Relaxed structures from a DFT study of these cases:
- C on Ga's site with added H near the interface of Si3N4 on the polar faces of GaN
- C on Ga's site near the interface of Si3N4 on the polar faces of GaN

They can include metastable forms and reference structures, such as a clean host or a free molecule. Learned potentials proposed many of the starting structures, and made any amorphous part.

A periodic cell (CGa74H21N146Si50, net moment 1 μB), relaxed in r2SCAN:
292
Lattice="11.4786 0 0 -0.4415 11.4701 0 -0.2932 -0.2245 23.9293" pbc="T T T"
H 7.231 10.309 0.018
N 10.155 1.231 0.448
N 0.027 6.627 0.543
N 9.18 4.404 0.686
N 1.674 0.43 0.849
N 6.987 1.963 0.803
N 3.833 2.711 0.843
N 0.758 3.564 0.839
N 6.126 4.978 0.769
N 2.153 8.855 0.84
N 10.528 9.633 0.791
N 4.299 11.085 0.777
N 3.045 5.771 0.871
N 8.294 7.352 0.926
N 5.25 8.075 0.899
N 7.408 10.402 1.008
Ga 8.731 2.496 1.258
Ga 9.222 10.971 1.322
Ga 0.393 1.678 1.371
Ga 5.685 3.168 1.416
Ga 10.945 4.871 1.424
Ga 4.739 6.256 1.421
Ga 1.773 7.026 1.377
Ga 10.125 7.836 1.352
Ga 0.829 10.181 1.4
Ga 6.521 0.271 1.455
Ga 3.363 0.897 1.458
Ga 2.575 4.081 1.477
Ga 7.84 5.556 1.466
Ga 3.903 9.337 1.498
Ga 6.987 8.613 1.557
N 8.782 2.499 3.28
N 10.951 4.828 3.346
N 10.087 7.841 3.315
N 9.204 10.934 3.303
N 6.515 0.192 3.407
N 3.453 0.942 3.412
N 0.338 1.739 3.353
N 5.635 3.252 3.375
N 2.549 3.999 3.422
N 7.858 5.539 3.385
N 4.791 6.31 3.391
N 1.672 7.087 3.363
N 3.885 9.361 3.419
N 0.795 10.119 3.374
N 6.982 8.609 3.462
Ga 1.661 0.445 4.006
Ga 10.074 1.229 4.009
Ga 6.996 1.992 3.97
Ga 3.88 2.728 4.038
Ga 0.781 3.508 4.02
Ga 9.198 4.261 3.996
Ga 6.08 5.023 4.024
Ga 3 5.805 4.003
Ga -0.072 6.597 4.028
Ga 8.329 7.328 4.017
Ga 2.098 8.856 4.041
Ga 10.51 9.641 3.986
Ga 7.44 10.423 4.014
Ga 5.207 8.079 4.059
Ga 4.325 11.153 4.063
N 6.986 1.982 5.942
N 10.5 9.634 5.946
N 1.655 0.447 5.984
N 10.07 1.207 5.977
N 3.87 2.735 5.989
N 0.774 3.512 5.982
N 9.2 4.264 5.95
N 6.078 5.022 5.961
N 2.981 5.807 5.972
N -0.097 6.58 5.975
N 8.307 7.331 5.953
N 5.192 8.089 5.989
N 2.094 8.867 5.996
N 7.435 10.41 5.965
N 4.317 11.155 6.006
Ga 6.537 0.201 6.607
Ga 3.416 0.956 6.635
Ga 0.351 1.729 6.649
Ga 8.743 2.481 6.605
Ga 5.644 3.234 6.602
Ga 2.547 4.018 6.617
Ga 10.953 4.802 6.633
Ga 7.85 5.536 6.563
Ga 4.753 6.294 6.607
Ga 1.666 7.082 6.637
Ga 10.059 7.864 6.604
Ga 6.971 8.617 6.575
Ga 3.865 9.365 6.62
Ga 9.196 10.892 6.637
Ga 0.768 10.14 6.653
N 7.834 5.524 8.482
N 10.028 7.884 8.541
N 6.948 8.627 8.501
N 6.524 0.186 8.568
N 3.403 0.951 8.591
N 0.355 1.735 8.627
N 8.746 2.474 8.561
N 5.629 3.217 8.551
N 2.541 4.014 8.574
N 10.961 4.836 8.61
N 4.746 6.28 8.552
N 1.643 7.09 8.601
N 3.855 9.355 8.555
N 0.754 10.129 8.639
N 9.206 10.87 8.614
Ga 9.166 4.292 9.141
Ga 8.255 7.321 9.148
Ga 5.2 8.076 9.143
Ga 10.064 1.192 9.226
Ga 6.968 1.97 9.196
Ga 3.858 2.738 9.226
Ga 6.09 5.002 9.167
Ga 2.972 5.798 9.208
Ga -0.151 6.674 9.232
Ga 2.11 8.868 9.248
Ga 7.415 10.376 9.192
Ga 4.292 11.137 9.183
Ga 1.662 0.432 9.304
Ga 0.794 3.532 9.27
Ga 10.494 9.579 9.341
N 8.161 7.291 10.983
N 9.173 4.32 11.062
N 6.075 4.938 11.115
N 5.181 8.046 11.072
N 4.262 11.106 11.12
N 10.058 1.144 11.177
N 6.981 1.951 11.164
N 3.842 2.742 11.181
N 2.955 5.808 11.152
N 2.155 8.861 11.201
N 7.409 10.371 11.157
N 1.663 0.421 11.289
N 0.764 3.602 11.262
N -0.211 6.945 11.251
N 10.581 9.408 11.479
Ga 6.975 8.541 11.646
Ga 6.47 0.146 11.713
Ga 8.771 2.53 11.707
Ga 10.88 4.98 11.666
Ga 7.821 5.616 11.691
Ga 4.773 6.249 11.698
Ga 5.626 3.189 11.772
Ga 1.693 7.102 11.837
Ga 3.935 9.3 11.764
Ga 3.454 0.954 11.878
Ga 0.316 1.736 11.873
Ga 2.57 4.061 11.935
Ga 9.106 10.879 11.921
C 10.48 8.006 11.957
Ga 0.947 10.089 12.069
H 0.207 1.568 13.414
N 10.128 7.827 13.353
N 6.11 0.006 13.55
H 3.717 1.094 13.452
N 8.961 2.956 13.552
N 10.818 5.214 13.595
N 8.131 5.807 13.61
N 5.032 6.105 13.596
N 7 8.313 13.557
N 2.965 4.277 13.8
N 1.48 7.117 13.755
N 4.099 8.689 13.757
N 9.044 -0.027 13.942
N 5.582 3.123 13.868
H 0.01 4.532 13.985
Si 8.455 7.469 13.994
N 1.607 9.802 13.985
H 6.561 3.371 14.06
Si 9.162 4.585 14.079
H 4.312 9.626 14.135
Si -0.14 6.837 14.225
Si 5.537 7.609 14.182
H 0.467 2.665 14.444
Si 4.572 4.652 14.351
Si 2.443 8.336 14.5
H 9.335 10.956 14.512
Si 5.621 1.334 14.586
Si 6.972 11.174 14.608
Si 8.856 1.715 14.711
N 0.571 3.402 15.149
N 7.279 1.372 15.277
Si 2.195 3.904 15.268
Si 0.934 10.597 15.266
N 1.549 0.806 15.505
N 9.219 4.33 15.743
N 8.566 7.934 15.729
N 10.707 10.639 15.679
N 3.387 2.739 15.85
N 4.679 0.457 15.909
N 10.12 1.832 15.904
N 5.751 7.64 15.896
N 6.611 10.176 15.915
N -0.362 6.814 15.968
N 4.727 4.834 16.083
Si 10.63 3.46 16.164
N 2.852 8.034 16.182
Si -0.076 0.804 16.277
Si 3.045 1.177 16.283
H 9.071 5.123 16.355
N 1.973 5.259 16.391
Si 7.103 8.594 16.388
Si 9.833 7.608 16.85
Si 4.433 7.921 16.901
N 1.331 10.029 16.906
Si 5.3 10.86 16.916
Si 4.558 3.344 16.981
H 6.446 2.066 17.062
Si 0.518 5.761 17.13
Si 3.468 5.397 17.198
Si -0.325 10.201 17.304
N 4.292 9.568 17.535
N 11.088 4.22 17.598
Si 2.553 9.157 17.606
N 5.718 2.364 17.717
H 6.825 6.035 17.811
N 2.615 1.353 17.929
N 10.329 8.917 17.924
N -0.116 0.32 18.001
N 9.407 6.45 18.038
N 4.102 6.692 18.098
N 7.145 8.759 18.117
N 6.881 0.12 18.165
N 3.513 4.004 18.195
H 2.08 0.608 18.348
N 0.62 6.755 18.564
H 8.76 2.138 18.654
Si 7.945 5.99 18.763
Si 2.688 2.734 18.936
Si 7.404 10.356 18.861
Si 10.08 3.887 19.04
Si 5.941 1.273 19.147
N 9.666 2.206 19.109
N 8.373 4.43 19.32
Si 10.576 6.516 19.337
N 2.133 8.842 19.334
Si 10.386 0.685 19.415
N 9.004 10.671 19.492
Si 10.129 9.292 19.63
Si 6.527 8.122 19.69
Si 4.297 6.274 19.821
N 4.998 -0.062 19.945
Si 1.616 7.264 19.934
N 1.307 3.026 19.96
N 3.822 2.303 20.127
N 10.942 4.987 20.057
N 5.442 4.899 20.169
N 7.517 6.853 20.22
N 2.578 5.859 20.262
N 9.911 7.764 20.296
N 4.921 7.923 20.259
N 6.661 9.748 20.294
N 6.42 2.477 20.364
Si 7.129 4.049 20.428
N 2.16 0.316 20.507
Si 1.133 4.652 20.608
N -0.009 9.883 20.584
Si 1.738 10.06 20.579
Si 3.794 0.74 20.794
Si 4.913 3.363 20.76
Si 4.802 9.733 20.792
N 11.003 0.933 21.134
Si 1.145 1.595 21.053
H -0.37 10.695 21.102
Si 8.708 7.362 21.454
H 0.173 8.228 21.515
N 0.713 7.364 21.557
N 3.158 9.873 21.668
Si 7.277 10.086 21.902
N 8.378 0.277 22.137
N 7.371 4.306 22.171
N 0.778 4.825 22.317
N 8.22 8.736 22.304
N 4.528 3.631 22.417
N 9.555 6.021 22.354
N 5.549 10.145 22.392
H 7.575 0.812 22.491
N 4.091 0.935 22.473
Si 9.812 1.255 22.5
N 1.684 2.298 22.538
N 10.127 3.03 22.52
H 5.5 6.119 22.569
Si -0.157 6.234 22.646
Si 8.974 4.393 22.838
Si 5.793 4.721 22.949
Si 3.436 2.401 23.049
Si 0.387 3.348 23.044
Si 4.065 10.821 22.955
H 1.913 8.628 23.748
H 10.168 9.394 23.698
H 7.95 7.274 23.843
H 4.991 7.901 23.808

A periodic cell (CGa74H21N146Si50, net moment 1 μB), relaxed in r2SCAN:
292
Lattice="11.4786 0 0 -0.4415 11.4701 0 -0.2932 -0.2245 23.9293" pbc="T T T"
H 7.278 10.288 0.025
N 10.169 1.233 0.446
N 0.041 6.632 0.538
N 9.189 4.408 0.684
N 1.698 0.431 0.841
N 7.004 1.963 0.806
N 3.849 2.713 0.842
N 0.771 3.569 0.834
N 6.143 4.979 0.77
N 2.181 8.856 0.835
N 10.55 9.636 0.789
N 4.312 11.09 0.782
N 3.072 5.774 0.867
N 8.315 7.356 0.931
N 5.279 8.077 0.904
N 7.432 10.4 1.016
Ga 8.749 2.499 1.26
Ga 9.245 10.972 1.329
Ga 0.415 1.678 1.36
Ga 5.703 3.17 1.418
Ga 10.958 4.874 1.42
Ga 4.766 6.26 1.427
Ga 1.796 7.027 1.364
Ga 10.147 7.839 1.353
Ga 0.854 10.182 1.393
Ga 6.542 0.268 1.453
Ga 3.383 0.9 1.462
Ga 2.594 4.084 1.469
Ga 7.856 5.561 1.468
Ga 3.931 9.337 1.5
Ga 7.013 8.613 1.572
N 0.369 1.728 3.34
N 8.812 2.496 3.28
N 10.98 4.821 3.34
N 10.122 7.838 3.315
N 9.234 10.928 3.309
N 6.55 0.186 3.411
N 3.487 0.939 3.413
N 5.67 3.254 3.38
N 2.586 3.992 3.409
N 7.891 5.543 3.387
N 4.836 6.309 3.396
N 1.711 7.081 3.351
N 3.928 9.355 3.421
N 0.829 10.114 3.365
N 7.021 8.605 3.475
Ga 1.695 0.438 4.001
Ga 10.106 1.226 4.005
Ga 7.027 1.987 3.971
Ga 3.916 2.725 4.039
Ga 0.819 3.496 3.999
Ga 9.223 4.26 3.995
Ga 6.124 5.022 4.038
Ga 3.043 5.795 3.986
Ga -0.033 6.589 4.015
Ga 8.369 7.326 4.029
Ga 2.137 8.854 4.028
Ga 10.546 9.636 3.986
Ga 7.473 10.417 4.029
Ga 5.25 8.076 4.075
Ga 4.359 11.149 4.066
N 7.024 1.973 5.943
N 0.832 3.483 5.95
N 9.226 4.262 5.948
N 3.051 5.783 5.945
N 10.543 9.625 5.947
N 1.7 0.431 5.977
N 10.107 1.2 5.973
N 3.922 2.725 5.99
N 6.149 5.022 5.984
N -0.039 6.557 5.956
N 8.367 7.332 5.97
N 5.257 8.085 6.013
N 2.147 8.864 5.976
N 7.473 10.396 5.987
N 4.359 11.146 6.01
Ga 6.574 0.196 6.612
Ga 3.457 0.948 6.636
Ga 0.396 1.711 6.638
Ga 8.781 2.476 6.6
Ga 5.693 3.233 6.607
Ga 2.594 4.005 6.608
Ga 11.004 4.762 6.589
Ga 7.915 5.554 6.603
Ga 4.807 6.284 6.61
Ga 1.74 7.065 6.589
Ga 10.136 7.846 6.605
Ga 7.038 8.603 6.617
Ga 3.912 9.356 6.622
Ga 0.815 10.124 6.646
Ga 9.239 10.885 6.641
N 11.019 4.737 8.521
N 1.769 7.063 8.511
N 10.17 7.843 8.543
N 6.557 0.184 8.573
N 3.443 0.94 8.595
N 0.402 1.692 8.608
N 8.778 2.473 8.554
N 5.689 3.235 8.561
N 2.596 3.992 8.564
N 7.929 5.591 8.563
N 4.824 6.271 8.552
N 7.052 8.597 8.581
N 3.914 9.339 8.561
N 0.8 10.098 8.633
N 9.243 10.86 8.615
Ga 9.246 4.281 9.135
Ga 5.261 8.063 9.144
Ga 10.104 1.194 9.214
Ga 7.009 1.97 9.199
Ga 3.913 2.728 9.228
Ga 6.169 5.018 9.174
Ga 3.044 5.775 9.203
Ga 0.013 6.536 9.166
Ga 8.446 7.375 9.207
Ga 2.149 8.82 9.225
Ga 7.453 10.397 9.213
Ga 4.325 11.124 9.187
Ga 1.699 0.394 9.302
Ga 0.853 3.48 9.259
Ga 10.535 9.565 9.337
N 0.111 6.459 11.001
N 9.237 4.333 11.057
N 6.241 5.022 11.126
N 3.098 5.757 11.14
N 5.28 8.04 11.079
N 4.264 11.078 11.122
N 10.064 1.206 11.156
N 7.004 1.972 11.165
N 3.921 2.719 11.182
N 8.601 7.588 11.212
N 2.156 8.789 11.178
N 7.395 10.435 11.176
N 1.659 0.309 11.286
N 0.862 3.431 11.258
N 10.356 9.444 11.463
Ga 11.021 4.837 11.634
Ga 6.444 0.186 11.726
Ga 8.788 2.563 11.703
Ga 7.994 5.675 11.721
Ga 4.852 6.241 11.709
Ga 6.995 8.646 11.717
Ga 3.931 9.264 11.743
Ga 5.692 3.237 11.776
Ga 1.707 6.982 11.773
Ga 3.449 0.917 11.874
Ga 0.354 1.651 11.882
Ga 2.623 4.024 11.911
C 9.801 8.153 11.918
Ga 9.082 10.992 11.929
Ga 0.883 9.966 12.048
N 9.896 7.894 13.348
H 3.663 1.094 13.449
H 0.185 1.472 13.419
N 6.079 0.043 13.56
N 8.932 2.973 13.554
N 10.763 5.238 13.56
N 8.075 5.811 13.642
N 5.016 6.11 13.609
N 6.929 8.318 13.588
N 1.392 7.137 13.697
N 4.033 8.686 13.743
N 2.948 4.285 13.788
N 5.569 3.152 13.873
N 8.997 0.018 13.96
H -0.032 4.612 14.019
N 1.528 9.795 13.969
H 6.54 3.402 14.099
Si 9.141 4.599 14.077
Si -0.249 6.891 14.114
Si 8.344 7.467 14.094
H 4.234 9.624 14.124
Si 5.461 7.623 14.198
H 0.423 2.687 14.413
Si 4.545 4.661 14.356
Si 2.361 8.328 14.476
H 9.296 10.993 14.511
Si 5.589 1.365 14.598
Si 6.933 11.211 14.63
Si 8.818 1.743 14.723
N 0.532 3.424 15.116
Si 2.159 3.919 15.245
N 7.24 1.406 15.301
Si 0.88 10.612 15.252
N 1.511 0.819 15.504
N 9.187 4.346 15.741
N 10.656 10.663 15.673
N 3.348 2.754 15.845
N 8.478 7.931 15.787
N 4.64 0.478 15.911
N 10.087 1.856 15.911
N -0.428 6.863 15.904
N 5.688 7.662 15.906
N 6.561 10.196 15.921
N 4.691 4.847 16.087
Si 10.605 3.481 16.152
N 2.794 8.05 16.163
Si -0.112 0.824 16.276
Si 3.006 1.192 16.281
H 9.044 5.139 16.354
N 1.935 5.282 16.362
Si 7.03 8.616 16.418
Si 9.792 7.627 16.85
Si 4.365 7.938 16.899
N 1.278 10.042 16.891
Si 5.251 10.88 16.921
Si 4.517 3.359 16.982
H 6.409 2.089 17.066
Si 0.476 5.806 17.079
Si 3.42 5.408 17.191
Si -0.373 10.219 17.295
N 4.234 9.587 17.526
N 11.067 4.251 17.578
Si 2.498 9.177 17.595
N 5.676 2.38 17.72
H 6.798 6.057 17.814
N 2.582 1.364 17.929
N 10.281 8.939 17.921
N -0.149 0.335 17.999
N 9.384 6.462 18.035
N 4.045 6.708 18.093
N 7.092 8.781 18.133
N 6.843 0.135 18.167
N 3.466 4.018 18.191
H 2.043 0.619 18.344
N 0.59 6.784 18.53
H 8.741 2.162 18.657
Si 7.921 6.007 18.764
Si 2.658 2.743 18.937
Si 7.367 10.376 18.87
Si 10.063 3.91 19.025
Si 5.906 1.289 19.148
N 9.651 2.229 19.107
N 8.353 4.446 19.313
Si 10.558 6.535 19.325
N 2.099 8.861 19.327
Si 10.36 0.704 19.415
N 8.972 10.692 19.495
Si 10.099 9.31 19.631
Si 6.499 8.135 19.703
Si 4.265 6.286 19.814
N 4.973 -0.052 19.947
Si 1.588 7.278 19.912
N 1.281 3.035 19.961
N 10.928 5.007 20.044
N 3.803 2.314 20.123
N 5.417 4.913 20.16
N 2.545 5.87 20.248
N 7.496 6.868 20.224
N 9.889 7.778 20.289
N 4.891 7.932 20.258
N 6.637 9.762 20.305
N 6.399 2.49 20.36
Si 7.114 4.058 20.424
N 2.138 0.327 20.508
Si 1.113 4.666 20.599
N -0.037 9.898 20.584
Si 1.712 10.07 20.581
Si 3.772 0.75 20.796
Si 4.893 3.379 20.755
Si 4.777 9.744 20.796
N 10.985 0.944 21.132
Si 1.126 1.606 21.054
H -0.396 10.713 21.1
N 0.693 7.375 21.539
Si 8.693 7.375 21.454
H 0.149 8.237 21.502
N 3.135 9.881 21.671
Si 7.258 10.099 21.908
N 8.363 0.288 22.149
N 7.366 4.313 22.166
N 0.766 4.835 22.309
N 8.205 8.749 22.305
N 4.522 3.64 22.417
N 9.546 6.033 22.353
N 5.529 10.149 22.396
H 7.566 0.822 22.518
N 4.08 0.941 22.472
Si 9.804 1.262 22.503
N 1.679 2.308 22.536
N 10.124 3.038 22.52
H 5.496 6.122 22.572
Si -0.165 6.246 22.639
Si 8.971 4.401 22.835
Si 5.792 4.724 22.95
Si 0.385 3.359 23.042
Si 4.053 10.828 22.959
Si 3.434 2.408 23.05
H 1.947 8.635 23.743
H 10.187 9.399 23.697
H 7.967 7.28 23.849
H 5.026 7.905 23.814

A periodic cell (CGa74H21N146Si50, charge -1), relaxed in r2SCAN:
292
Lattice="11.4786 0 0 -0.4415 11.4701 0 -0.2932 -0.2245 23.9293" pbc="T T T"
H 7.291 10.284 0.016
N 10.171 1.231 0.444
N 0.04 6.63 0.534
N 9.188 4.404 0.678
N 1.702 0.427 0.832
N 7.005 1.958 0.797
N 3.851 2.71 0.839
N 0.773 3.567 0.831
N 6.144 4.975 0.766
N 2.184 8.853 0.827
N 10.553 9.633 0.782
N 4.314 11.087 0.777
N 3.076 5.77 0.856
N 8.316 7.353 0.925
N 5.28 8.074 0.897
N 7.435 10.397 1.008
Ga 8.749 2.494 1.26
Ga 9.248 10.968 1.328
Ga 6.545 0.263 1.45
Ga 0.419 1.673 1.357
Ga 5.706 3.164 1.415
Ga 10.957 4.869 1.414
Ga 4.767 6.257 1.425
Ga 1.799 7.023 1.356
Ga 10.147 7.836 1.35
Ga 0.858 10.178 1.388
Ga 3.386 0.896 1.46
Ga 2.598 4.082 1.466
Ga 7.856 5.557 1.464
Ga 3.933 9.334 1.497
Ga 7.013 8.611 1.565
N 0.375 1.72 3.333
N 8.816 2.487 3.273
N 10.983 4.811 3.33
N 1.718 7.076 3.339
N 10.124 7.829 3.308
N 9.24 10.921 3.303
N 6.556 0.179 3.404
N 3.494 0.931 3.408
N 5.675 3.246 3.374
N 2.592 3.988 3.403
N 7.892 5.534 3.378
N 4.84 6.305 3.391
N 3.933 9.351 3.415
N 0.834 10.107 3.357
N 7.022 8.602 3.466
Ga 1.702 0.43 4.003
Ga 10.113 1.218 4.006
Ga 7.031 1.978 3.974
Ga 3.921 2.718 4.039
Ga 0.825 3.488 3.996
Ga 9.226 4.252 3.989
Ga 6.125 5.015 4.037
Ga 3.047 5.792 3.988
Ga -0.024 6.578 4.003
Ga 8.365 7.318 4.02
Ga 2.143 8.848 4.026
Ga 10.552 9.629 3.984
Ga 7.479 10.411 4.03
Ga 5.254 8.073 4.078
Ga 4.367 11.143 4.071
N 7.03 1.961 5.94
N 0.841 3.472 5.94
N 9.23 4.25 5.934
N 3.057 5.78 5.942
N -0.024 6.537 5.933
N 10.552 9.608 5.937
N 1.711 0.42 5.97
N 10.117 1.188 5.965
N 3.929 2.717 5.985
N 6.148 5.012 5.978
N 8.358 7.317 5.952
N 5.263 8.083 6.012
N 2.156 8.857 5.967
N 7.486 10.389 5.982
N 4.373 11.138 6.011
Ga 6.591 0.183 6.631
Ga 3.468 0.938 6.641
Ga 0.406 1.7 6.64
Ga 8.789 2.463 6.602
Ga 5.7 3.221 6.611
Ga 2.601 4.001 6.608
Ga 11.009 4.746 6.582
Ga 7.917 5.538 6.597
Ga 4.814 6.282 6.615
Ga 1.745 7.062 6.594
Ga 10.136 7.814 6.567
Ga 7.045 8.603 6.625
Ga 3.916 9.351 6.635
Ga 0.825 10.114 6.648
Ga 9.253 10.873 6.65
N 8.786 2.457 8.542
N 11.02 4.71 8.505
N 7.926 5.564 8.549
N 1.77 7.069 8.511
N 10.158 7.769 8.477
N 6.591 0.168 8.588
N 3.464 0.931 8.591
N 0.421 1.683 8.595
N 5.697 3.223 8.559
N 2.608 3.996 8.557
N 4.832 6.277 8.552
N 7.065 8.605 8.584
N 3.918 9.339 8.57
N 0.805 10.088 8.621
N 9.283 10.838 8.616
Ga 9.25 4.259 9.14
Ga 10.125 1.185 9.238
Ga 7.025 1.961 9.213
Ga 3.919 2.724 9.227
Ga 6.166 5.009 9.173
Ga 3.047 5.783 9.208
Ga 0.015 6.504 9.157
Ga 8.434 7.347 9.176
Ga 5.271 8.073 9.158
Ga 4.353 11.121 9.201
Ga 1.712 0.387 9.31
Ga 0.865 3.471 9.255
Ga 2.147 8.829 9.264
Ga 10.548 9.473 9.276
Ga 7.511 10.399 9.277
N 0.152 6.379 10.98
N 10.089 1.306 11.142
N 9.23 4.339 11.062
N 6.229 5.024 11.119
N 3.107 5.789 11.139
N 5.295 8.072 11.089
N 4.323 11.088 11.135
N 7.012 1.977 11.172
N 3.93 2.739 11.179
N 0.894 3.443 11.236
N 8.57 7.51 11.181
N 2.115 8.85 11.211
N 10.555 8.914 11.206
N 7.546 10.457 11.233
N 1.713 0.353 11.279
Ga 11.027 4.795 11.634
Ga 6.537 0.165 11.747
Ga 8.793 2.565 11.724
Ga 7.97 5.646 11.725
Ga 4.86 6.266 11.704
Ga 7.019 8.699 11.726
Ga 3.901 9.284 11.748
Ga 3.493 0.927 11.845
Ga 5.698 3.24 11.775
Ga 1.697 7.028 11.758
C 9.784 8.053 11.811
Ga 0.387 1.672 11.87
Ga 2.627 4.053 11.897
Ga 0.658 10.041 12.124
Ga 9.415 11.061 12.15
N 9.893 7.822 13.242
H 0.24 1.617 13.415
H 3.835 1.175 13.467
N 6.076 0.04 13.566
N 8.899 2.982 13.587
N 10.757 5.227 13.561
N 8.055 5.8 13.648
N 5.002 6.121 13.607
N 6.925 8.306 13.58
N 1.396 7.139 13.696
N 5.545 3.183 13.843
N 2.933 4.289 13.785
N 4.029 8.694 13.753
H -0.045 4.6 14.031
N 1.526 9.798 14.012
N 8.942 0.116 14.116
H 6.513 3.404 14.102
Si 9.128 4.6 14.087
Si -0.238 6.877 14.091
Si 8.335 7.454 14.063
H 4.232 9.635 14.128
Si 5.453 7.631 14.192
Si 4.534 4.669 14.341
H 0.401 2.704 14.414
Si 5.473 1.365 14.542
Si 2.354 8.341 14.481
H 9.242 11.065 14.622
Si 6.89 11.281 14.685
Si 8.744 1.788 14.798
N 0.519 3.432 15.134
Si 2.149 3.921 15.241
N 7.128 1.473 15.332
Si 0.855 10.62 15.267
N 1.473 0.831 15.518
N 10.636 10.669 15.712
N 3.334 2.745 15.842
N 9.186 4.374 15.755
N 8.491 7.962 15.753
N 4.583 0.449 15.912
N -0.431 6.875 15.892
N 5.687 7.667 15.905
N 6.525 10.208 15.931
N 10.049 1.887 15.973
N 4.681 4.841 16.08
Si 10.597 3.499 16.168
N 2.788 8.052 16.175
Si -0.148 0.837 16.292
Si 2.974 1.187 16.289
H 9.046 5.171 16.361
N 1.932 5.286 16.362
Si 7.028 8.634 16.397
Si 9.791 7.647 16.835
Si 4.363 7.939 16.901
N 1.275 10.065 16.919
Si 5.216 10.88 16.921
H 6.358 2.056 17.029
Si 4.504 3.351 16.973
Si 0.474 5.818 17.073
Si 3.419 5.408 17.185
Si -0.372 10.236 17.322
N 4.228 9.579 17.55
N 11.064 4.27 17.59
Si 2.491 9.178 17.597
N 5.654 2.364 17.714
H 6.79 6.062 17.808
N 2.56 1.373 17.939
N 10.281 8.945 17.929
N -0.157 0.35 18.024
N 9.376 6.48 18.023
N 4.048 6.703 18.092
N 7.1 8.781 18.122
N 6.836 0.134 18.166
N 3.46 4.019 18.188
H 2.003 0.637 18.348
N 0.585 6.792 18.528
H 8.751 2.171 18.642
Si 7.917 6.017 18.752
Si 2.645 2.751 18.938
Si 7.362 10.378 18.861
Si 10.06 3.919 19.031
Si 5.906 1.291 19.136
N 9.64 2.24 19.133
N 8.347 4.457 19.307
Si 10.55 6.545 19.314
N 2.094 8.86 19.335
Si 10.349 0.711 19.428
N 8.962 10.695 19.504
Si 10.091 9.314 19.635
Si 6.494 8.138 19.69
Si 4.26 6.288 19.808
N 4.965 -0.044 19.945
Si 1.582 7.281 19.912
N 1.264 3.04 19.962
N 10.919 5.022 20.048
N 3.779 2.327 20.137
N 5.411 4.918 20.16
N 2.538 5.872 20.248
N 7.49 6.872 20.217
N 6.389 2.497 20.349
N 9.884 7.78 20.29
N 4.888 7.934 20.254
N 6.629 9.764 20.296
Si 7.106 4.064 20.415
N 2.132 0.327 20.515
Si 1.104 4.672 20.598
N -0.043 9.899 20.592
Si 1.707 10.071 20.583
Si 3.765 0.758 20.793
Si 4.886 3.382 20.751
Si 4.772 9.748 20.788
N 10.981 0.943 21.141
Si 1.122 1.609 21.055
H -0.4 10.716 21.105
Si 8.685 7.376 21.448
N 0.688 7.377 21.543
H 0.145 8.24 21.506
N 3.132 9.881 21.672
Si 7.252 10.1 21.899
N 8.359 0.29 22.151
N 7.364 4.312 22.16
N 0.761 4.837 22.308
N 8.198 8.751 22.299
N 4.523 3.641 22.416
N 9.539 6.035 22.353
N 5.527 10.151 22.389
H 7.564 0.818 22.532
N 4.078 0.942 22.47
Si 9.802 1.262 22.505
N 1.679 2.311 22.534
N 10.122 3.04 22.519
H 5.499 6.122 22.572
Si -0.171 6.247 22.637
Si 8.968 4.401 22.831
Si 5.793 4.723 22.947
Si 3.434 2.408 23.047
Si 0.384 3.36 23.04
Si 4.051 10.828 22.954
H 1.952 8.634 23.734
H 10.189 9.396 23.691
H 7.968 7.274 23.843
H 5.025 7.901 23.806
